Simulation summary

When Na2AgInI6 (R3) is calculated with r2SCAN+rVV10, the energy above hull is 33 meV/atom, the cohesive energy is 2.54 eV/atom, the density is 4.71 g/cm³ and the formation energy with spin-orbit coupling is -0.844 eV/atom.

We ran DFT (r2SCAN) on GaNi$_{2}$La$_{2}$ (Immm, #71) and found that its plasma frequency is 3.46 eV, its rms Fermi velocity is 3.66 ×10⁵ m/s, its resistivity times mean free path is 15.8 ×10⁻¹⁶ Ω m², its lowest plasma frequency is 3.37 eV, its highest plasma frequency is 3.52 eV and its resistivity times mean free path along best axis is 14.1 ×10⁻¹⁶ Ω m².

We ran DFT (r2SCAN) on Pt$_{3}$Si (C2/m, #12) and found that its interband ε2 (0.5 eV) is 60, its interband ε2 (0.75 eV) is 46, its interband ε2 (1 eV) is 35, its interband ε2 (1.25 eV) is 31, its interband ε2 (1.5 eV) is 30 and its interband ε2 (2 eV) is 28.

We ran hybrid DFT (HSE06) on W$_{2}$ScYN$_{6}$ (C2/c, #15) and found that its theoretical least direct gap is 3.04 eV, its theoretical band gap with spin-orbit coupling is 2.95 eV and its theoretical least direct gap with spin-orbit coupling is 3.03 eV.

When ReAg$_{2}$KBr$_{8}$ (P$\bar{1}$, #2) is calculated with r2SCAN+rVV10, the formation energy is -0.64 eV per atom.

We ran DFT (r2SCAN) on La2Ir3AgAs4 (P-4m2) and found that its elastic constant (C11) is 206 GPa, its elastic constant (C12) is 95.9 GPa, its elastic constant (C13) is 112 GPa, its elastic constant (C33) is 209 GPa, its elastic constant (C44) is 54.9 GPa and its elastic constant (C66) is 38.4 GPa.

When Ga$_{3}$PdY$_{3}$Ge$_{2}$ (P$\bar{6}$2m, #189) is calculated with DFT (r2SCAN), the electrons per atom (filled shells, Y 4d) is 2.1, the band centre from the Fermi level (filled shells, Y 4d) is -2.80 eV, the electrons per atom (filled shells, Pd 4d) is 9.2, the band centre from the Fermi level (filled shells, Pd 4d) is -4.01 eV, the electrons per atom (filled shells, Ga 4s) is 1.1 and the band centre from the Fermi level (filled shells, Ga 4s) is -6.88 eV.

We ran DFT (r2SCAN) on Bi$_{2}$PtLi (P$\bar{3}$m1, #164) and found that its interband ε2 (3 eV) is 9.9 and its interband ε2 (5 eV) is 6.3.